[r2SCAN+SOC] Sc₄PAsSb₂ (space group P2/m), point defect Se(As), 1 out of 4 (remark: doubtful: it includes the strain energy of another functional's geometry): substitution energy = -0.80 eV
[LDA] Cu3PSe4 (space group Pmn21), Ag substituting for Cu (site 1 of 2), 1 in 12 (remark: doubtful: it includes the strain energy of another functional's geometry): substitution energy = 0.30 eV
[TM] NpOI (space group P4/nmm), point defect Te(I), 1 out of 8 (remark: doubtful: it includes the strain energy of another functional's geometry): substitution energy = -0.09 eV
[revTPSS] GaAl₃PAs₃ (space group Amm2), point defect Pb(Al) (next to 4 As), 1 out of 18 (remark: doubtful: it includes the strain energy of another functional's geometry): substitution energy = 2.39 eV